a single Ir adatom at an A step (with a square microfacet), with Zn in every second site of its edge, of Ir(111) was studied in RPBE (remark: the same calculation in r2SCAN+rVV10 missed its lab check on metal adatoms; the adatom is metastable, as it's lower once it enters or rearranges the surface; the added element's arrangement is assumed), where its adatom adsorption energy at the lower step edge, referenced to the isolated atom (negative if bound) equals -6.017 eV.